DFT results

- Ir in Fm-3m, hop of a single Hf impurity into an adjacent Ir vacancy, jump vector (0, 0.5, 0.5) in fractional coordinates, jump length 2.72 Å: r²SCAN + a wind-force scattering model (remark: this method missed its lab check; its sign is often wrong in transition metals) electron-wind parameter K = ρZ_wind for I ∥ jump vector, counted negative when the wind drives the atom along the electron flow 80 micro-ohm cm
- Au in Fm-3m, hop of a single Rh impurity into an adjacent Au vacancy, jump vector (0, 0.5, 0.5) in fractional coordinates, jump length 2.92 Å: r²SCAN + a wind-force scattering model (remark: this method missed its lab check; may depend on the cell's size) electron-wind parameter K = ρZ_wind for I ∥ jump vector, counted negative when the wind drives the atom along the electron flow -249 micro-ohm cm
- Al8Mo3 in C2/m, jump of one host Al atom into a neighboring Al vacancy, 2.68 Å jump with fractional vector -0.05, -0.5, 0.18, from the 4i Al site whose nearest neighbor is Al at 2.68 Å to the 4i Al site whose nearest neighbor is Al at 2.68 Å, cell with β = 101°: r²SCAN + a wind-force scattering model (remark: this method missed its lab check; the scattering model may not suit this case; may be far off, as the crystal has few carriers; the calculated sign isn't robust; its sign is often wrong in transition metals) electron-wind parameter K = ρZ_wind for I ∥ jump vector, counted negative when the wind drives the atom along the electron flow -30 micro-ohm cm
- Mo3 Si1 in Pm-3n, hop of a host Si atom into an adjacent Si vacancy, jump vector (0.5, 0.5, 0.5) in fractional coordinates, jump length 4.23 Å: PBEsol + a wind-force scattering model (remark: the same calculation in r2SCAN missed its lab check; the scattering model may not suit this case; its sign is often wrong in transition metals) electron-wind parameter K = ρZ_wind for I ∥ jump vector, counted negative when the wind drives the atom along the electron flow 110 micro-ohm cm
- Ru in P63/mmc, jump of one solute Nb atom into a neighboring Ru vacancy, 2.64 Å jump with fractional vector 0.33, 0.67, 0.5: PBEsol + a wind-force scattering model (remark: the same calculation in r2SCAN missed its lab check; its sign is often wrong in transition metals) electron-wind parameter K = ρZ_wind for I ∥ jump vector, counted negative when the wind drives the atom along the electron flow 108 micro-ohm cm
- Al1 Pd1 in P213, hop of a host Pd atom into an adjacent Pd vacancy, jump vector (0.2, -0.3, 0.5) in fractional coordinates, jump length 3 Å: LAK + a wind-force scattering model (remark: the same calculation in r2SCAN missed its lab check; its sign is often wrong in transition metals) electron-wind parameter K = ρZ_wind for I ∥ jump vector, counted negative when the wind drives the atom along the electron flow -247 micro-ohm cm
- Si2 Ti1 in Fddd, hop of a host Si atom into an adjacent Si vacancy, jump vector 0a + 0.32b + 0c, length 2.67 Å, where a is the shortest and c the longest cell edge: LAK + a wind-force scattering model (remark: the same calculation in r2SCAN missed its lab check; its sign is often wrong in transition metals) electron-wind parameter K = ρZ_wind for I ∥ jump vector, counted negative when the wind drives the atom along the electron flow -108 micro-ohm cm
- CuAl in C2/m, jump of one host Al atom into a neighboring Al vacancy, 2.88 Å jump with fractional vector -0.12, 0, -0.5, from the 2d Al site to the 4i Al site whose nearest neighbor is Cu at 2.50 Å, cell with β = 125°: RPBE + a wind-force scattering model (remark: the same calculation in r2SCAN missed its lab check) electron-wind parameter K = ρZ_wind for I ∥ jump vector, counted negative when the wind drives the atom along the electron flow -59 micro-ohm cm
- Rh in Fm-3m, hop of a single Ga impurity into an adjacent Rh vacancy, jump vector (0, 0.5, 0.5) in fractional coordinates, jump length 2.69 Å: LAK + a wind-force scattering model (remark: the same calculation in r2SCAN missed its lab check; its sign is often wrong in transition metals) electron-wind parameter K = ρZ_wind for I ∥ jump vector, counted negative when the wind drives the atom along the electron flow 44 micro-ohm cm
- Rh1 Si1 in Pnma, hop of a host Si atom into an adjacent Si vacancy, jump vector (-0.5, 0, -0.39) in fractional coordinates, jump length 3.71 Å: r²SCAN + a wind-force scattering model (remark: this method missed its lab check; may be far off, as the crystal has few carriers; the calculated sign isn't robust; its sign is often wrong in transition metals) electron-wind parameter K = ρZ_wind for I ∥ jump vector, counted negative when the wind drives the atom along the electron flow -74 micro-ohm cm, electron-wind parameter K (Z*_w ρ) for I ∥ a, counted negative when the wind drives the atom along the electron flow -689 micro-ohm cm, wind effective valence multiplied by resistivity, K, for current flow parallel to c (negative sign for a wind force along the electron flow) 709 micro-ohm cm
- Al1 Os1 in Pm-3m, hop of a host Al atom into an adjacent Al vacancy, jump vector (1, 0, 0) in fractional coordinates, jump length 3 Å: LAK + a wind-force scattering model (remark: the same calculation in r2SCAN missed its lab check; its sign is often wrong in transition metals) electron-wind parameter K = ρZ_wind for I ∥ jump vector, counted negative when the wind drives the atom along the electron flow 75 micro-ohm cm
- Mo in Im-3m, hop of a single Fe impurity into an adjacent Mo vacancy, jump vector (0.5, 0.5, 0.5) in fractional coordinates, jump length 2.73 Å: RPBE + a wind-force scattering model (remark: the same calculation in r2SCAN missed its lab check; the calculated sign isn't robust; its sign is often wrong in transition metals) electron-wind parameter K = ρZ_wind for I ∥ jump vector, counted negative when the wind drives the atom along the electron flow -21 micro-ohm cm
- Al6 Re1 in Cmcm, hop of a host Al atom into an adjacent Al vacancy, 2.51 Å hop between equivalent Al(8f) sites, fractional vector (0, -0.26, -0.2): PBEsol + a wind-force scattering model (remark: the same calculation in r2SCAN missed its lab check; the calculated sign isn't robust; its sign is often wrong in transition metals) electron-wind parameter K = ρZ_wind for I ∥ jump vector, counted negative when the wind drives the atom along the electron flow -14 micro-ohm cm
- W in Im-3m, hop of a single Si impurity into an adjacent W vacancy, jump vector (0.5, 0.5, 0.5) in fractional coordinates, jump length 2.74 Å: RPBE + a wind-force scattering model (remark: the same calculation in r2SCAN missed its lab check; its sign is often wrong in transition metals) electron-wind parameter K = ρZ_wind for I ∥ jump vector, counted negative when the wind drives the atom along the electron flow 52 micro-ohm cm
- Ta in Im-3m, jump of one solute Fe atom into a neighboring Ta vacancy, 2.86 Å jump with fractional vector 0.5, 0.5, 0.5: r²SCAN + a wind-force scattering model (remark: this method missed its lab check; its sign is often wrong in transition metals) electron-wind parameter K = ρZ_wind for I ∥ jump vector, counted negative when the wind drives the atom along the electron flow 88 micro-ohm cm
- Cu3Al in Pmmn, jump of one host Al atom into a neighboring Al vacancy, 3.63 Å jump with fractional vector -0.5, -0.5, -0.33, with the a axis shorter than b: RPBE + a wind-force scattering model (remark: the same calculation in r2SCAN missed its lab check) electron-wind parameter K = ρZ_wind for I ∥ jump vector, counted negative when the wind drives the atom along the electron flow -88 micro-ohm cm
- Al2 Sc1 in Fd-3m, hop of a host Sc atom into an adjacent Sc vacancy, jump vector (0.25, 0.25, 0.25) in fractional coordinates, jump length 3.27 Å: PBEsol + a wind-force scattering model (remark: the same calculation in r2SCAN missed its lab check; its sign is often wrong in transition metals) electron-wind parameter K = ρZ_wind for I ∥ jump vector, counted negative when the wind drives the atom along the electron flow -316 micro-ohm cm
- Ag in Fm-3m, hop of a single Cu impurity into an adjacent Ag vacancy, jump vector (0, 0.5, 0.5) in fractional coordinates, jump length 2.9 Å: LAK + a wind-force scattering model (remark: the same calculation in r2SCAN missed its lab check) electron-wind parameter K = ρZ_wind for I ∥ jump vector, counted negative when the wind drives the atom along the electron flow -117 micro-ohm cm
- Cu in Fm-3m, hop of a single Zn impurity into an adjacent Cu vacancy, jump vector (0, 0.5, 0.5) in fractional coordinates, jump length 2.53 Å: PBEsol + a wind-force scattering model (remark: the same calculation in r2SCAN missed its lab check) electron-wind parameter K = ρZ_wind for I ∥ jump vector, counted negative when the wind drives the atom along the electron flow -63 micro-ohm cm
- Al in Fm-3m, hop of a single V impurity into an adjacent Al vacancy, jump vector (0, 0.5, 0.5) in fractional coordinates, jump length 2.83 Å: RPBE + a wind-force scattering model (remark: the same calculation in r2SCAN missed its lab check; not relaxed in its magnetic state) electron-wind parameter K = ρZ_wind for I ∥ jump vector, counted negative when the wind drives the atom along the electron flow -959 micro-ohm cm
- TaSi2 in P6222, jump of one host Si atom into a neighboring Si vacancy, 2.83 Å jump with fractional vector 0.32, -0.37, 0: PBEsol + a wind-force scattering model (remark: the same calculation in r2SCAN missed its lab check; the calculated sign isn't robust; its sign is often wrong in transition metals) electron-wind parameter K = ρZ_wind for I ∥ jump vector, counted negative when the wind drives the atom along the electron flow -20 micro-ohm cm
- Si2 W1 in I4/mmm, hop of a host W atom into an adjacent W vacancy, jump vector (0, -1, 0) in fractional coordinates, jump length 3.21 Å: RPBE + a wind-force scattering model (remark: the same calculation in r2SCAN missed its lab check; the scattering model may not suit this case; its sign is often wrong in transition metals) electron-wind parameter K = ρZ_wind for I ∥ jump vector, counted negative when the wind drives the atom along the electron flow -2853 micro-ohm cm
- Sc1 Si1 in Cmcm, hop of a host Sc atom into an adjacent Sc vacancy, jump vector (-0.5, -0.22, -0.5) in fractional coordinates, jump length 3.49 Å: PBEsol + a wind-force scattering model (remark: the same calculation in r2SCAN missed its lab check; its sign is often wrong in transition metals) electron-wind parameter K = ρZ_wind for I ∥ jump vector, counted negative when the wind drives the atom along the electron flow -205 micro-ohm cm
- Co1 Si1 in P213, hop of a host Co atom into an adjacent Co vacancy, jump vector (0.21, -0.29, 0.5) in fractional coordinates, jump length 2.7 Å: PBEsol + a wind-force scattering model (remark: the same calculation in r2SCAN missed its lab check; the scattering model may not suit this case; may be far off, as the crystal has few carriers; its sign is often wrong in transition metals) electron-wind parameter K = ρZ_wind for I ∥ jump vector, counted negative when the wind drives the atom along the electron flow -532 micro-ohm cm
- Al1 Mo3 in Pm-3n, hop of a host Mo atom into an adjacent Mo vacancy, jump vector (-0.25, 0.5, -0.25) in fractional coordinates, jump length 3.03 Å: r²SCAN + a wind-force scattering model (remark: this method missed its lab check; its sign is often wrong in transition metals) electron-wind parameter K = ρZ_wind for I ∥ jump vector, counted negative when the wind drives the atom along the electron flow -207 micro-ohm cm
- Al3 Y1 in P63/mmc, hop of a host Y atom into an adjacent Y vacancy, jump vector (0.33, 0.67, 0.5) in fractional coordinates, jump length 4.29 Å: RPBE + a wind-force scattering model (remark: the same calculation in r2SCAN missed its lab check; may depend on the cell's size; its sign is often wrong in transition metals) electron-wind parameter K = ρZ_wind for I ∥ jump vector, counted negative when the wind drives the atom along the electron flow -274 micro-ohm cm
- Mo5Si3 in I4/mcm, jump of one host Si atom into a neighboring Si vacancy, 2.45 Å jump with fractional vector 0, 0, -0.5, from the 4a Si site to an equivalent one: r²SCAN + a wind-force scattering model (remark: this method missed its lab check; the calculated sign isn't robust; its sign is often wrong in transition metals) electron-wind parameter K = ρZ_wind for I ∥ jump vector, counted negative when the wind drives the atom along the electron flow 6 micro-ohm cm
- Si2 V1 in P6222, hop of a host Si atom into an adjacent Si vacancy, jump vector (0.33, 0.16, 0.33) in fractional coordinates, jump length 2.47 Å: r²SCAN + a wind-force scattering model (remark: this method missed its lab check; its sign is often wrong in transition metals) electron-wind parameter K = ρZ_wind for I ∥ jump vector, counted negative when the wind drives the atom along the electron flow -44 micro-ohm cm, wind effective valence multiplied by resistivity, K, for current flow parallel to c (negative sign for a wind force along the electron flow) -25 micro-ohm cm, K (Z_wind × ρ, electron wind), j ⊥ c, negative in the direction of electron flow -98 micro-ohm cm
- Al2 Cu1 in I4/mcm, hop of a host Cu atom into an adjacent Cu vacancy, jump vector (0, 0, -0.5) in fractional coordinates, jump length 2.4 Å: PBEsol + a wind-force scattering model (remark: the same calculation in r2SCAN missed its lab check) electron-wind parameter K = ρZ_wind for I ∥ jump vector, counted negative when the wind drives the atom along the electron flow -155 micro-ohm cm
- OsSi in Pm-3m, jump of one host Os atom into a neighboring Os vacancy, 2.94 Å jump with fractional vector 1, 0, 0: LAK + a wind-force scattering model (remark: the same calculation in r2SCAN missed its lab check; the scattering model may not suit this case; its sign is often wrong in transition metals) electron-wind parameter K = ρZ_wind for I ∥ jump vector, counted negative when the wind drives the atom along the electron flow -637 micro-ohm cm
- Al1 Ru1 in Pm-3m, hop of a host Ru atom into an adjacent Ru vacancy, jump vector (1, 0, 0) in fractional coordinates, jump length 2.98 Å: LAK + a wind-force scattering model (remark: the same calculation in r2SCAN missed its lab check; its sign is often wrong in transition metals) electron-wind parameter K = ρZ_wind for I ∥ jump vector, counted negative when the wind drives the atom along the electron flow -143 micro-ohm cm
- Al3 Zr1 in I4/mmm, hop of a host Zr atom into an adjacent Zr vacancy, ZrAl3-type (D0_23), jump distance 4.09 Å, fractional displacement (0, 0, -0.24): RPBE + a wind-force scattering model (remark: the same calculation in r2SCAN missed its lab check; may depend on the cell's size; the crystal distorts easily, so it may depend on the cell; another atom leaves its site on the way; its sign is often wrong in transition metals) electron-wind parameter K = ρZ_wind for I ∥ jump vector, counted negative when the wind drives the atom along the electron flow -325 micro-ohm cm